Computed values

AlAs₈In₇ in Pmm2, (001) plane strained biaxially by +1.5%; DFT-HSE06; calculated band gap 0.5 eV